RPBE//rev-vdW-DF2 run on HCOO/Ir(111) precovered with hfac at a density of 1.9 nm⁻², 1.61 nm² cell, hfac: hexafluoroacetylacetonate (remark: the same calculation in rev-vdW-DF2 missed its lab check on clean surfaces) finished: formation energy taking H₂O(g), CH₄(g) and H₂(g) as reference states = 2.31 eV
rev-vdW-DF2 run on atomic B adsorbed on Rh(211) precovered with 10.3 B per nm², 1.07 nm² cell (remark: this method missed its lab check on clean surfaces) finished: reaction energy of formation from gaseous BH₃ and gaseous H₂ = -1.31 eV, change in adsorbate binding energy from the clean surface (positive = weakened, negative = strengthened) = 0.82 eV